{"formula": "spinel nickel germanate", "case": "H replacing O, on 1 of 16 sublattice sites", "xc": "DFT-PBEsol", "substitution energy [eV]": 2.88}
{"formula": "Zr₂WTi₂C₅", "sg": "R3m, #160", "case": "neutral W vacancy, 40-atom cell, μ_i = μ_i(pure element)", "xc": "PET-MAD-S 1.6 (machine-learned potential)", "formation energy [eV]": 3.96}
{"formula": "Fr2RbGaF6", "sg": "Fm-3m", "case": "Ge substituting for Ga, 1 in 4", "xc": "r2SCAN+D3(BJ)-ATM", "net spin moment of the cell [μB]": 1, "largest spin moment on one atom [μB]": 0.307}
{"formula": "CaCoGa₆", "sg": "P4/mmm, #123", "xc": "DFT-PBEsol", "density of states within about 0.4 eV of the Fermi level [states/eV per atom]": 0.430}
{"formula": "ordered Ge₀.₅Si₆.₅C", "sg": "Cm, #8", "case": "neutral Si vacancy (site 4 of 10), 32-atom supercell", "xc": "DFT-r2SCAN", "remark": "doubtful: a label or description may not fit the structure that was computed", "mean outward shift of the defect site's first shell of neighbours [Å]": -0.527, "largest shift of a host atom [Å]": 1.944}
{"formula": "Pd2Te2SeS", "case": "Cl substituting for Se in a sheet, 1 in 4", "xc": "DFT (LDA)", "remark": "doubtful: it includes the strain energy of another functional's geometry", "substitution energy [eV]": -0.34}
{"formula": "MgSc3Ir2", "case": "(110) film, about 9 Å thick (on the ordered crystal's own axes), with Rh for the outermost Ir", "xc": "HISS", "computed band gap [eV]": 0.00}
{"formula": "ordered TaSe₀.₂₅S₂.₇₅", "sg": "Pm, #6", "xc": "r2SCAN+D3(BJ)", "formation energy [eV per atom]": -1.01}
{"formula": "CeCoC2", "sg": "Cc", "case": "(010) surface, 10.4 Å film", "xc": "DFT-HSE06", "remark": "doubtful: it includes the strain energy of another functional's geometry", "surface energy [J/m²]": 1.44}
{"formula": "Zr₆Ga₂Al", "case": "(10-10)-cut slab, ~13 Å thick, indexed on the ordered crystal's axes, outermost Ga replaced by In", "xc": "DFT (LDA)", "density of states within about 0.2 eV of the Fermi level [states/eV per atom]": 1.322}
{"formula": "Cu₂VS₄", "case": "As replacing S in a sheet, on 1 of 16 sublattice sites", "xc": "DFT-HSE06", "density of states within about 0.4 eV of the Fermi level [states/eV per atom]": 0.245}
{"formula": "Ag₂NiGaF₈", "sg": "Cmmm, #65", "xc": "DFT-PBEsol", "density of states within about 0.4 eV of the Fermi level [states/eV per atom]": 0.497, "spin polarisation near the Fermi level [%]": 0.70, "shear modulus (Hill average) [GPa]": 12.84, "Young's modulus (Hill average) [GPa]": 36.32, "largest spin moment on one atom [μB]": 1.103, "Poisson's ratio (Hill average)": 0.414}